Calculated properties

| Compound | Symmetry | Case | Functional | Remark | Result |
|---|---|---|---|---|---|
| a vacancy of Se beside a vacancy of Se in the same plane in free-standing monolayer 1T-SnSe2 | - | - | hybrid DFT (HSE06) | such values missed their lab check | acceptor ionization energy (0/-1) 1.80 eV; charge-state transition level (0/-1) under the CBM -0.28 eV; ε(0/-1) − E_vac -4.78 eV; charge-state transition level (-1/-2) referenced to the VBM 2.11 eV; charge-state transition level (-1/-2) under the CBM -0.59 eV; ε(-1/-2) − E_vac -4.47 eV |
| zinc-blende GeSi | F-43m | Y on Si's site | G0W0 from r²SCAN + r²SCAN relaxation energies | not converged with the cell's size; a charge may not be stable; less sure for a partly filled d or f shell; not checked against measurements | charge-state transition level (+1/0) referenced to the VBM 0.39 eV; acceptor ionization energy (0/-1) 0.46 eV |
| Rh on Mo's site in free-standing monolayer 2H-MoSe2 | - | - | r²SCAN+rVV10 + spin-orbit coupling | such values missed their lab check | charge-state transition level (+2/+1) referenced to the VBM -0.45 eV; charge-state transition level (+2/+1) under the CBM 1.91 eV; ε(+2/+1) − E_vac -5.93 eV; charge-state transition level (+1/0) referenced to the VBM 0.39 eV; donor ionization energy (+1/0) 1.08 eV; ε(+1/0) − E_vac -5.09 eV |
| β-Si3N4 | #176 | pair made of antisite Si on the N sublattice and a N vacancy, N sites: CN = 3 to Si, d_avg = 1.74 Å, and CN = 3 to Si, d_avg = 1.74 Å, M = 0 μB (q = 0), 1 μB (q = -1), metastable at q = 0 | HISS | one charge is never the lowest (negative U); this method missed its lab check | acceptor ionization energy (0/-1) 3.45 eV; charge-state transition level (0/-1) under the CBM 3.18 eV |
| 2H-WSe2 | - | Bi substituting for W | G0W0 from r²SCAN + r²SCAN+rVV10 relaxation energies | spin-orbit coupling matters here, and is left out; a charge may not be stable; a lower state may be missing; not converged with the cell's size; not checked against measurements | charge-state transition level (-1/-2) referenced to the VBM 1.23 eV |
| HfO2 | #29 | B substituting for O, lattice site of multiplicity 4 and Wyckoff letter a, bonded to 3 Hf and 1 O, bond lengths averaging 2.21 Å | DD-RSH-CAM | a charge may not be stable | acceptor ionization energy (0/-1) 4.95 eV; charge-state transition level (0/-1) under the CBM 2.15 eV |
| free-standing 1T-PtS2 ML with O2 in place of one S atom | - | - | hybrid DFT (HSE06) | such values missed their lab check | charge-state transition level (+1/0) referenced to the VBM -0.17 eV; donor ionization energy (+1/0) 2.85 eV; ε(+1/0) − E_vac -7.18 eV; acceptor ionization energy (0/-1) 2.74 eV; charge-state transition level (0/-1) under the CBM -0.05 eV; ε(0/-1) − E_vac -4.28 eV |
| Co interstitial inside the layer of free-standing monolayer 1T-PtSe2 | - | - | rev-vdW-DF2 | such values missed their lab check | acceptor ionization energy (0/-1) 1.15 eV; charge-state transition level (0/-1) under the CBM 0.15 eV; ε(0/-1) − E_vac -4.71 eV |
| C | #227 | Al in an interstitial position | hybrid DFT (HSE06) | a lower state may be missing; not converged with the cell's size; the host's gap may be too narrow; this method missed its lab check | acceptor ionization energy (0/-1) 2.40 eV; charge-state transition level (0/-1) under the CBM 2.90 eV; charge-state transition level (-1/-2) referenced to the VBM 4.54 eV; charge-state transition level (-1/-2) under the CBM 0.76 eV |
| Si-I | - | pair made of substitutional Se and substitutional Se, total magnetic moment 0 μB for q = +2 and 1 μB for q = +1 | DD-r²SCAN | - | charge-state transition level (+2/+1) referenced to the VBM 0.69 eV; charge-state transition level (+2/+1) under the CBM 0.46 eV |
| alpha-AlF3 | - | S substituting for F | G0W0 from r²SCAN + r²SCAN relaxation energies | the host's gap may be too narrow; not converged with the cell's size; not checked against measurements | charge-state transition level (+1/0) referenced to the VBM 5.55 eV; acceptor ionization energy (0/-1) 8.46 eV |
| W monovacancy in 4% biaxially tensile-strained freestanding single-layer 2H-WS2 | - | - | r²SCAN+rVV10 | such values missed their lab check | acceptor ionization energy (0/-1) 0.60 eV; charge-state transition level (0/-1) under the CBM 0.42 eV; ε(0/-1) − E_vac -5.09 eV; charge-state transition level (-1/-2) referenced to the VBM 1.48 eV; charge-state transition level (-1/-2) under the CBM -0.46 eV; ε(-1/-2) − E_vac -4.21 eV |
| ordered Hf0.5Zr0.5O2 | #4 | Cu in an interstitial position, alloy with ordered site occupancies | r²SCAN with HSE06 band edges | a lower state may be missing; less sure for a partly filled d or f shell; the carriers may be the host's own; the host's gap may be too narrow | charge-state transition level (+3/+2) referenced to the VBM 0.77 eV; charge-state transition level (+3/+2) under the CBM 4.94 eV; charge-state transition level (+2/+1) referenced to the VBM 2.06 eV; charge-state transition level (+2/+1) under the CBM 3.65 eV; charge-state transition level (+1/-1) referenced to the VBM 4.48 eV; charge-state transition level (+1/-1) under the CBM 1.23 eV |
| N_ad on free-standing ML h-BN | - | - | dielectric-dependent range-separated hybrid r²SCAN | such values missed their lab check | charge-state transition level (+1/0) referenced to the VBM 1.56 eV; ε(+1/0) − E_vac -6.29 eV; acceptor ionization energy (0/-1) 3.79 eV; ε(0/-1) − E_vac -4.06 eV |
| Si2ON2 | #36 | Mo substituting for Si | r²SCAN with HSE06 band edges | less sure for a partly filled d or f shell; an unsure finite-size correction; the host's gap may be too narrow | charge-state transition level (-2/-3) referenced to the VBM 5.79 eV; charge-state transition level (-2/-3) under the CBM 0.82 eV |
| CaF2 | Fm-3m | vacancy of Ca next to a vacancy of F, in its lowest form at each charge | DFT (r2SCAN) | not checked against measurements | acceptor ionization energy (0/-1) 0.52 eV; d(E_T − E_V)/dp, 0/-1 level 32 meV/GPa; pressure coefficient of the (0/-1) transition level relative to the conduction band, as depth below the CBM 35 meV/GPa |